DFT results

monoclinic ZrO2 (P21/c), W on Zr's site, charge -1, spin 3/2, about C1 symmetry, nucleus: Zr with 7 O at 2.05 to 2.27 Å, 3.18 Å from the atom with the most spin by PBEsol on HSE06 geometries (remark: hardly checked against measurements for such a metal; the isotropic part is numerically unsure by about 3 MHz; the isotropic part lacks core polarization) -> isotropic ⁹¹Zr hyperfine coupling a -4.10 MHz